Computed values

PBE predicts that rock-salt ZrC has a lattice parameter a of 4.709 Å, a crystal density of 6.568 g cm⁻³, a mean NN distance of 2.354 Å and an average nearest-neighbor distance around C (CN = 6) of 2.354 Å. In experiments on ZrC (Fm-3m), a = 4.7 Å and the density is 6.73 g/cm³ (cubic, 293 K).
PBEsol gives a rock-salt MgS(110) slab (thickness t = 20.1 Å) a mean NN distance of 2.537 Å, a vertical distance between the film's topmost and bottommost nuclei of 18.44 Å and a shortest interatomic distance of 2.442 Å.